According to LAK on r²SCAN geometries, a Ga atom (bonded to 4 O; 3.50 Å from the defect) at an O vacancy holding one H (charge -1; as H on metal; the missing O was bonded to 2 Ga and 1 Zn; nearest metals Ga at 1.8 Å, Ga at 1.9 Å, Zn at 2.4 Å, Zn at 3.1 Å and Zn at 3.3 Å) in amorphous InGaZnO4 of low density (5.24 g/cm³) (remark: such values missed their lab check; a learned potential made the glass; metals trap two of the electrons, and in HSE06 such forms are almost never as stable as charge +1) has a quadrupole coupling C_Q of ⁷¹Ga of -8.8 MHz.

According to r²SCAN with semicore states, a Ga atom (bonded to 5 O at 1.85 to 2.07 Å) (the lower in coupling of 2 such) in amorphous In-Ga-O with In:Ga = 1:5 (defect-free, melt-quenched sample 1) (remark: such values missed their lab check; a learned potential made the glass) has a quadrupole coupling C_Q of ⁷¹Ga of -23.5 MHz.